DFT results

Crystal  Symmetry  Case  Functional  a-axis length [Å]  Lattice parameter c [Å]  D_calc [g/cm³]  Average nearest-neighbor distance ⟨dNN⟩ [Å]  d_min(S–first shell) [Å]  Longest S bond length in the first coordination shell [Å]
ordered In0.5Ga0.5S  P-6m2  -2.25% uniaxial deformation along [1-100]  PBE+D3(BJ)  3.676  15.90  4.374  2.430  2.370  2.495